Simulation summary

| crystal | system | method | W-O bond length of the newly formed bond in the product [Å] |
|---|---|---|---|
| α-cristobalite SiO2(101) with 4.9 single Si-OH groups per nm² | reaction O-WF5* + H2O + H2O → O-WF4(OH)* + HF + H2O (co-reactant's ligand exchange; following O-H* + WF6 → O-WF5* + HF; the grafted W is bonded to one O of the surface), cell cross-section 1.63 nm² parallel to the surface | r2SCAN+rVV10 | 1.85 |